1. In2Mg3BiPbTlO12 [R3], carriers: electrons: HSE06 with spin-orbit coupling where it matters, at 300 K n-type DOS effective mass m_d* at the HSE06 level 0.28 m0
2. BiMgZnInO6 [R3]: HSE06 with spin-orbit coupling where it matters, at 300 K n-type DOS effective mass m_d* at the HSE06 level 0.30 m0
3. Cd9O2S7 [P-4m2], carriers: electrons: HSE06 with spin-orbit coupling where it matters, at 300 K n-type DOS effective mass m_d* at the HSE06 level 0.36 m0
4. Hg7CdGa16O32 [P-43m], carriers: electrons: HSE06 with spin-orbit coupling where it matters, at 300 K n-type DOS effective mass m_d* at the HSE06 level 0.22 m0